ordered Mg0.75Hg0.25Te [I-42m, no. 121] by r2SCAN+rVV10 -> net magnetization 0.0 μB per atom
Zr5CTe3 [Cmmm, no. 65] by GGA-PBEsol -> net magnetization 0.0 μB per atom
ordered In0.75Ga0.25N [Cm, no. 8] by r2SCAN+rVV10 -> net magnetization 0.0 μB per atom
Na12Cd6Te11 [Cm] by r2SCAN+rVV10 -> net magnetization 0.0 μB per atom
CsBa3Mg7Al9N16 [P1] by r²SCAN -> net magnetization 0.0 μB per atom
Li-La-Ni compound LiLaNi [P-62m, no. 189] by r²SCAN -> net magnetization 0.0 μB per atom
rubidium titanium nitride RbTi3N4 [R-3m, no. 166] by GGA-PBEsol -> net magnetization 0.0 μB per atom
tungsten boride WB2 [R-3m, no. 166] by GGA-PBEsol -> net magnetization 0.0 μB per atom
Dy2NCl3 [Pbcn, no. 60] by r2SCAN+rVV10 (remark: 4f moments left out) -> net magnetization 0.0 μB per atom
Cu-Au-Al compound CuAu6Al2 [Fmmm, no. 69] by r²SCAN -> net magnetization 0.0 μB per atom
scheelite-type RbReO4 by r2SCAN+rVV10 -> net magnetization 0.0 μB per atom
tantalum oxide Ta11O2 [P1, no. 1] by r²SCAN -> net magnetization 0.0 μB per atom
β-VTeO4 by r²SCAN (remark: the magnetic order is undecided) -> net magnetization 0.2 μB per atom
dysprosium lutetium copper oxide DyLuCu2O4 [R-3m, no. 166] by optB86b-vdW (remark: 4f moments left out) -> net magnetization 0.0 μB per atom
Th-Tl compound Th3Tl5 [Cmcm, no. 63] by r2SCAN+rVV10 -> net magnetization 0.0 μB per atom
CsTa8Si2Te8 [P4/m] by r²SCAN -> net magnetization 0.0 μB per atom